formula & symmetry & case & functional & remark & result & experiment \\
\hline
spinel CdCr2Se4 & Fd-3m & Ti substituting for Cr, 25% Ti & r²SCAN & - & lattice constant a 10.87 Å; mean distance from the doped site to its 6 nearest neighbours 2.604 Å; change in volume per atom 1.708 % & - \\
pyrochroite H2MnO2 & - & isolated sheet, 1-layer & rev-vdW-DF2 & not the ground state & cleavage energy 0.48 J/m2 & - \\
ZrOSe & P213 & (001) surface, 5.8 Å film & GGA-PBEsol & - & calculated smallest direct gap 1.848 eV & - \\
trigonal YScInN3 & P3m1 & Hf atom occupying a Sc lattice site, 1/4 substitution & r²SCAN & - & calculated widest gap near the Fermi level 1.391 eV; calculated gap between filled and empty levels 0.000 eV & - \\
orthorhombic TiW7 (0 1 0) surface & Cmmm & 11.2 Å thick film & GGA-PBEsol & - & work function 4.85 eV & - \\
Pt2GeSi & Pmma & (100) surface, 7.4 Å film & GGA-PBEsol & - & surface energy 0.84 J/m2 & - \\
triclinic Cd3Br4Cl2 & P-1 & isolated sheet, 2L & PBEsol+D3 & - & ionization energy 7.32 eV & - \\
Ga3AlN4 & Cmmm & C substituting for N (next to 1 Al and 5 Ga), 12.5% C & DFT-LDA & doubtful: the moment doesn't fit the electron count, so bands are partly filled on this k-mesh & net spin moment of the cell 0.743 μB; largest spin moment on one atom 0.277 μB & - \\
orthorhombic ThRu2B2 (0 0 1) surface & Fddd & 7.5 Å thick film & r²SCAN & - & surface energy 2.30 J/m2 & - \\
trigonal CoNiCu & P3m1 & Fe atom occupying a Co lattice site, 25% Fe-doped & revTPSS & - & density of states within about 0.4 eV of the Fermi level 0.915 states/eV per atom; spin polarisation near the Fermi level -61.91 %; net spin moment of the cell 10.03 μB; largest spin moment on one atom 2.712 μB & - \\
IrCoGeSi & P21 & - & SevenNet-l3i5 (machine-learned potential) & - & shear modulus (Hill average) 45.56 GPa; Young's modulus (Hill average) 125.1 GPa; Poisson's ratio (Hill average) 0.373; longitudinal speed of sound in a polycrystal 4.540 km/s; transverse speed of sound in a polycrystal 2.045 km/s; elastic Debye temperature 289.1 K & - \\
triclinic Ge5C & P-1 & - & PBE+rVV10L & - & density of states within about 0.4 eV of the Fermi level 0.110 states/eV per atom & - \\
MgZnSe2 & P3m1 & Br substituting for Se (next to 1 Mg and 3 Zn), under -0.8% of biaxial strain in the (0001) plane, 1 in 18 & HSE & - & calculated widest gap near the Fermi level 2.458 eV; calculated gap between filled and empty levels 0.000 eV; largest spin moment on one atom 0.038 μB & - \\
monoclinic GeC5Si2 & Cm & - & r²SCAN & - & volume 9.5 Å³/atom & - \\
1T-HfS2 & P-3m1 & isolated sheet, 1-layer & DFT-LDA & - & ionization energy 6.53 eV & - \\
orthorhombic TiGeO4 (0 1 0) surface & Cmmm & 13.0 Å thick film & BLYP & - & electron affinity 6.10 eV & - \\
h-ZrRuP (10-10) surface & - & 5.6 Å thick film & GGA-PBEsol & - & density of states within about 0.2 eV of the Fermi level 0.827 states/eV per atom & - \\
InGa2Al2As5 & I-4m2 & (100) surface, 8.1 Å film & revPBE+D3(BJ) & - & ionization energy 4.81 eV & - \\
NbAlN2 & P-3m1 & neutral Nb-on-Al antisite, under +2.4% of biaxial strain in the (0001) plane (on the ordered crystal's own axes), 36-atom cell, from the pure elements & r2SCAN+D3(BJ)-ATM+SOC & doubtful: it includes the strain energy of another functional's geometry & formation energy 1.07 eV & - \\
rhombohedral Ca3Si5Ge & R3 & - & GGA-PBEsol & doubtful: it includes the strain energy of another functional's geometry & energy of mixing from CaGe2 and CaSi2 in the P-3m1 structure 4.780 meV/atom & - \\
4H-SnS2 & - & isolated sheet, 2L & DFT-LDA & - & calculated smallest direct gap 1.499 eV & bulk SnS2 (CdI2 type, P-3m1): smallest direct gap 2.88 eV (single crystal, forbidden direct transitions, optical absorption) \\
tetragonal LaYAl2O6 & P4/mmm & - & GGA-PBE & - & density 5.864 g/cm³; mean distance to the nearest neighbour 2.037 Å; mean distance from La to its 12 nearest neighbours 2.681 Å; mean distance from Y to its 12 nearest neighbours 2.647 Å & - \\
hexagonal Sc2OSSe (11-20) surface & P6_3mc & 3.6 Å thick film & GGA-PBEsol & - & electron affinity 4.00 eV & - \\
orthorhombic Ru2CuAl (1 0 0) surface & Pmn2_1 & 6.5 Å thick film & GGA-PBE & - & work function 4.88 eV & - \\